LaAg$_4$Zn (F$\bar{4}$3m, no. 216), point defect Zr$_{La}$, 1 in 4 / LDA (remark: doubtful: it includes the strain energy of another functional's geometry) / substitution energy: 1.5 eV
MgScAg$_2$F$_7$ (Imm2, no. 44), point defect Cl$_{F}$ (site 1 of 6), 1 in 28 / r²SCAN+D3(BJ)-ATM / substitution energy: 2.0 eV
SnSb$_2$Te$_4$ (R$\bar{3}$m, no. 166), point defect Hg$_{Sb}$, 1 in 8 / MACE-MPA-0 (machine-learned potential) (remark: doubtful: it includes the strain energy of another functional's geometry) / substitution energy: 0.3 eV
Mg3Au12In (P4/mmm), Cd substituting for Au (site 4 of 5), 1 in 24 / optB88-vdW (remark: doubtful: it includes the strain energy of another functional's geometry) / substitution energy: 0.1 eV
Ni2In3 (P-3m1), Zr substituting for In (11-fold site), 1 in 27 / HSE06 (remark: doubtful) / substitution energy: -0.1 eV
SrMg$_2$Pt (R3m, no. 160), point defect Ir$_{Pt}$, 1 in 8 / r²SCAN / substitution energy: 1.2 eV
TiCu2Al (Fm-3m), Zr substituting for Ti, 1 in 8 / HSE06 / substitution energy: -0.3 eV
Sc$_2$ZnVO$_6$ (P1, no. 1), point defect F$_{O}$ (site 3 of 6), 1 in 18 / vdW-DF-C09 (remark: doubtful: it includes the strain energy of another functional's geometry) / substitution energy: -0.1 eV